ordered Sn0.25Ge0.75 [R3m], P = 1 GPa by r2SCAN → change in volume -1.576 %
C4F6 [R-3m], P = 6 GPa by HSE06+D3 → change in volume -23.57 %
ZrPtGe2 [P4/nmm], at 4 GPa by r2SCAN → change in volume -2.723 %
AgRbSiCl6 [P312], P = 2 GPa by HSE06 → change in volume -10.69 %
TaMo3Ru10Co2 [I4/mmm], at 2.5 GPa by r2SCAN → change in volume -0.800 %
Ga4Fe2Sc [I4/mmm], P = 4 GPa by PBEsol → change in volume -2.897 %
NbZrHf2S8 [P3m1], P = 4 GPa by r2SCAN+D3(BJ) → change in volume -7.932 %
CuPt-ordered InAs0.5Sb0.5 [R3m], P = 6 GPa by r2SCAN → change in volume -9.272 %
ZnCd2S2Se [P3m1], P = 3 GPa by PBEsol → change in volume -4.333 %
RhPtW6 [P4/mmm], P = 1.5 GPa by r2SCAN → change in volume -0.475 %
β-BiAgSe2, P = 6 GPa by HSE06 → change in volume -8.086 %
SnAlAu2Ba [P4/nmm], P = 1 GPa by r2SCAN → change in volume -1.407 %
Ga4NP3 [P3m1], P = 12 GPa by r2SCAN → change in volume -9.421 %
bilayer nickelate Ni2La3O6, P = 2 GPa by r2SCAN → change in volume -1.327 %
Fe5B2Si [I4/mcm], P = 12 GPa by PBEsol → change in volume -4.873 %
ordered Si0.125Ge0.875 [P-4m2], P = 4.5 GPa by r2SCAN → change in volume -5.170 %
PbMgSSe [R3m], at 6 GPa by r2SCAN → change in volume -7.821 %
RuCoSi4 [R-3m], at 20 GPa by r2SCAN → change in volume -8.222 %
CuMn4V5 [P4/mmm], P = 9 GPa by r2SCAN → change in volume -3.404 %
Pd7W [I4/mmm], P = 4.5 GPa by r2SCAN → change in volume -2.038 %
Al3AgTi [P3m1], P = 10 GPa by r2SCAN → change in volume -8.357 %
C6H12N3OP [R3m], P = 2 GPa by HSE06+D3 → change in volume -8.945 %
Al5Co2Ta [I4/mmm], P = 6 GPa by r2SCAN → change in volume -3.392 %
GaCuOSe [P3m1], P = 5 GPa by r2SCAN → change in volume -5.657 %
ordered In0.75Ga0.25P [R-3m], P = 3 GPa by r2SCAN → change in volume -3.148 %
ZnAu2Ga [P63/mmc], at 7.5 GPa by r2SCAN → change in volume -5.372 %
Ga2ZnS4 [P-3m1], P = 8 GPa by HSE06+D3 → change in volume -13.46 %
Ag5Ti2 [R-3m], P = 12 GPa by r2SCAN → change in volume -8.594 %
Cu7Rh [P-6m2], P = 7.5 GPa by r2SCAN → change in volume -4.542 %
Cu7Ni5 [P3m1], P = 1.5 GPa by PBEsol → change in volume -0.771 %
Al2Au2Ba [P4/nmm], P = 0.5 GPa by r2SCAN → change in volume -0.690 %
Al3B5N8 [P-6m2], P = 8 GPa by r2SCAN+D3(BJ) → change in volume -16.37 %